With harmonic transition-state theory on rev-vdW-DF2, we obtain for the reaction Si2H6* → 2 SiH3* on Ni/Si-terminated NiSi(111) precovered with 1.9 Me-amd per nm² (1.54 nm² cell, Me-amd: N,N'-dimethylacetamidinate) (remark: this method missed its lab check on clean surfaces' barriers; the search may have missed a lower arrangement of the layer; the barrier may be far too high, as the top wasn't joined to the reactant; getting through the layer probably has a higher barrier; no saddle, as the path falls straight to the products) a log10 of the unblocked reaction probability per gas-surface encounter at 300 °C (no blocking by the layer) of -4.2.
Calculations on SnS$_2$ (P-3m1) (1T phase, slip plane (0001), shear direction [2-1-10], remaining stresses relaxed to zero) with rev-vdW-DF2 (remark: the indices depend on the axes' setting, which may be turned 180° about c from the usual one) yield a Cauchy shear stress τ under 8.8% shear deformation of 0.52 GPa, a Cauchy shear stress τ under 9.2% shear deformation of 0.51 GPa, a Cauchy shear stress τ under 9.6% shear deformation of 0.48 GPa, a Cauchy shear stress τ under 10.5% shear deformation of 0.46 GPa and a Cauchy shear stress τ under 14% shear deformation of 0.30 GPa.